neutral Mg atom interacting with a neutral Re atom in vacuum, lowest-energy state found, with respect to the isolated atoms by scalar-relativistic Hartree-Fock (remark: not checked against measurements; lacks spin-orbit coupling, which matters here) => E_int at R = 2.6 Å 0.948 eV
neutral Na atom interacting with a neutral Sn atom in vacuum, lowest-energy state found, with respect to the isolated atoms by scalar-relativistic MP2 (remark: not checked against measurements; the basis may hold a barely bound electron too tightly) => E_int at R = 0.2 Å 9932.6 eV
neutral Br atom interacting with a neutral Pd atom in vacuum, lowest-energy state found, with respect to the isolated atoms by scalar-relativistic Hartree-Fock (remark: not checked against measurements) => E_int at R = 1.3 Å 45.39 eV, E_int at R = 1.4 Å 28.90 eV, E_int at R = 1.5 Å 18.18 eV, E_int at R = 1.6 Å 11.16 eV, E_int at R = 1.8 Å 3.408 eV, E_int at R = 2 Å -0.233 eV
an isolated pair of neutral Y and Pb atoms, lowest electronic state found, relative to the separate atoms by scalar-relativistic CCSD(T) (remark: not checked against measurements; lacks spin-orbit coupling, which matters here) => E_int at R = 1.8 Å 12.65 eV, E_int at R = 2 Å 5.062 eV, E_int at R = 2.2 Å 1.420 eV, E_int at R = 2.4 Å -0.308 eV, E_int at R = 2.6 Å -1.294 eV
neutral Cl atom interacting with a neutral Ir atom in vacuum, lowest-energy state found, with respect to the isolated atoms by scalar-relativistic Hartree-Fock (remark: not checked against measurements) => E_int at R = 0.7 Å 589.9 eV, E_int at R = 0.8 Å 358.1 eV, E_int at R = 0.9 Å 218.5 eV
neutral P atom interacting with a neutral Cd atom in vacuum, lowest-energy state found, with respect to the isolated atoms by scalar-relativistic r2SCAN (remark: not checked against measurements) => E_int at R = 0.6 Å 773.1 eV, E_int at R = 0.7 Å 475.2 eV, E_int at R = 0.8 Å 289.9 eV, E_int at R = 0.9 Å 176.4 eV, E_int at R = 1 Å 109.7 eV, E_int at R = 1.1 Å 69.96 eV
an isolated pair of neutral Cr and Fe atoms, lowest electronic state found, relative to the separate atoms by scalar-relativistic r2SCAN (remark: not checked against measurements) => E_int at R = 1.1 Å 28.63 eV, E_int at R = 1.2 Å 14.91 eV, E_int at R = 1.3 Å 7.374 eV, E_int at R = 1.4 Å 3.514 eV, E_int at R = 1.5 Å 1.751 eV, E_int at R = 1.6 Å 1.105 eV
neutral Cu atom interacting with a neutral Rb atom in vacuum, lowest-energy state found, with respect to the isolated atoms by scalar-relativistic CCSD(T) (remark: not checked against measurements) => E_int at R = 0.8 Å 308.3 eV, E_int at R = 0.9 Å 181.6 eV, E_int at R = 1 Å 111.5 eV, E_int at R = 1.1 Å 70.48 eV, E_int at R = 1.2 Å 45.14 eV, E_int at R = 1.3 Å 29.00 eV